DFT results

Compound  Space group  Theory  Result
cubic BaRaCaTeO6  F-43m  r2SCAN+D3(BJ)  min. optical phonon freq. at Γ (imag. as negative) 87.59 1/cm; mean electronic dielectric constant ε_∞ 3.715; direction-averaged n(0) 1.927; linear birefringence (e-ray index minus o-ray index) 0.000
hexagonal LaCu2Al3 intermetallic  P6/mmm  r²SCAN  electronic density of states near the Fermi level (within about 0.2 eV) 0.276 states/eV per atom